[optB88-vdW//rev-vdW-DF2] reaction Ru(CO)* → Ru* + CO* on Ru(0001) precovered with 9.8 CO per nm², surface cell area 1.02 nm² (remark: the same calculation in rev-vdW-DF2 missed its lab check on clean surfaces' barriers; only an estimate, as no saddle converged): transition-state destabilisation relative to the clean surface, both energies referenced to the gas (positive = less stable) = 0.87 eV